| formula | system | theory | remark | total binding energy of the two coadsorbed reactants relative to the free molecules and surface (negative if bound) [eV] |
|---|---|---|---|---|
| (101)-oriented α-cristobalite SiO2 with 4.9 single surface silanol groups per square nanometer | etch step (*O)3Sn(OH) + HF(g) + H2O(g) → (*O)3SnF + H2O(g) + H2O(g) (HF replacing OH, with H2O as the proton's relay; Sn in place of the reacting Si atom), in-plane cell area of 1.63 nm² | r2SCAN+rVV10 | not checked against measurements; a lower adsorbed state, with the proton already passed, may exist | -1.75 |